DFT results

Task: estimate the r2SCAN result for Cu2HgSiO4 [Pmn21, #31] (-2.25% uniaxial strain along [010]).
Answer: distance from copper to the furthest atom in its first coordination sphere 2.185 Å and average transverse strain 0.618 %

Task: estimate the r2SCAN result for CoCu4Al7 [Cmm2, #35] (at 8 GPa).
Answer: distance from copper to the furthest atom in its first coordination sphere 2.556 Å and volume strain ε_V -5.562 %

Task: estimate the r2SCAN result for Cu4BeZnGe2Se6Te2 [Pm] (-1.6% biaxial strain in the (001) plane).
Answer: distance from copper to the furthest atom in its first coordination sphere 2.524 Å and (001) out-of-plane strain 1.045 %

Task: estimate the r2SCAN result for NbWPtCu [Pmm2, #25] (at 4 GPa).
Answer: distance from copper to the furthest atom in its first coordination sphere 2.818 Å and volume strain ε_V -1.567 %

Task: estimate the PBEsol result for Ag2CuS2 [P21/c, #14] (at 8 GPa).
Answer: distance from copper to the furthest atom in its first coordination sphere 2.325 Å and volume strain ε_V -10.57 %

Task: estimate the PBEsol result for Cu2Sn2Te3 [P21/c] (at 1 GPa).
Answer: distance from copper to the furthest atom in its first coordination sphere 2.987 Å and volume strain ε_V -2.483 %

Q: What does r2SCAN give for Pd6AuCu2Sn3 [Pmmm]?
A: The distance from copper to the furthest atom in its first coordination sphere is 2.832 Å.

Q: What does r2SCAN give for Cu2ZnGeSe4 [Pmn21] (-1.6% biaxial strain in the (100) plane)?
A: The distance from copper to the furthest atom in its first coordination sphere is 2.406 Å and the (100) out-of-plane strain is 1.416 %.

Task: estimate the r2SCAN result for ordered Hf2.5Zr1.5PtCu [Cm, #8] (at 6 GPa).
Answer: distance from copper to the furthest atom in its first coordination sphere 3.220 Å and volume strain ε_V -3.917 %